{"compound": "low-cristobalite SiO2(101) with 4.9 single silanol groups per square nanometre", "system": "reaction O-H* + SiH2I2 → O-SiH2I* + HI (first ligand exchange), 1.63 nm² cell", "method": "transition-state theory on ωB97M-V//r2SCAN+rVV10 with a CCSD(T) cluster correction", "remark": "r2SCAN+rVV10 missed its lab check on barriers", "log rate (base 10, s⁻¹ per free site) with the gas at 1 Torr as the initial state, at 100 °C": -4.9, "log rate (base 10, s⁻¹ per free site) with the gas at 1 Torr as the initial state, at 200 °C": -3.9, "log rate (base 10, s⁻¹ per free site) with the gas at 1 Torr as the initial state, at 300 °C": -3.3, "log rate (base 10, s⁻¹ per free site) with the gas at 1 Torr as the initial state, at 400 °C": -2.8, "log10 of the rate constant in s⁻¹ from the adsorbed state at 100 °C": 0.7, "log10 of the rate constant in s⁻¹ from the adsorbed state at 200 °C": 3.0}
{"compound": "F⁻-induced Zr–O bond scission in the ZrO2 model cluster ZrF3-OZr(OH)3 in water", "system": "3 further explicit waters, etchant at 1 mol/L, a path on which the metal first binds the new group", "method": "LC-ωPBE-D3(BJ)/SMD//B3LYP-D4", "remark": "this method missed its lab check; includes the metal's uptake of water; the metal may hold too few waters; forms with a further bridge, which can be much lower, were left out", "G(reactant complex) − G(separated reactants) at 25 °C [kJ mol⁻¹]": -64.5, "Gibbs free energy of the first transition state (Zr-F bond formation) relative to the separated reactants at 25 °C [kJ mol⁻¹]": -48.5, "ΔG of the intermediate vs. separated reactants (bond intact, new ligand other than H2O on the metal, 25 °C) [kJ mol⁻¹]": -132.6, "Gibbs free energy of TS2 (Zr–O bond cleavage) relative to the separated reactants at 25 °C [kJ mol⁻¹]": -62.7, "ΔG of the product complex vs. separated reactants (25 °C) [kJ mol⁻¹]": -89.2}
{"compound": "the gas-phase dissociative electron attachment e⁻ + InFBr2 → InBr2 + F⁻", "method": "B2GP-PLYP-D3(BJ)//ωB97X-D3(BJ)", "remark": "not checked against measurements", "thermochemical threshold at 0 K [eV]": 1.03}
{"compound": "wurtzite AlN", "space_group": "P63mc", "system": "Y on Al's site next to a vacancy of Al, net spin 2 μB at charge -1 and 1 μB at charge -2, in a metastable form at charge -2", "method": "r²SCAN", "remark": "such values missed their lab check", "energy released on relaxing charge state -1 from the equilibrium geometry of charge state -2 to its own [eV]": 0.52, "SHR in charge state -1, from the geometry of charge state -2": 8.8, "effective phonon frequency ħΩ for charge state -1 in the -1/-2 configuration coordinate diagram [meV]": 46, "energy released on relaxing charge state -2 from the equilibrium geometry of charge state -1 to its own [eV]": 0.55, "SHR in charge state -2, from the geometry of charge state -1": 8.5, "effective phonon frequency ħΩ for charge state -2 in the -1/-2 configuration coordinate diagram [meV]": 51}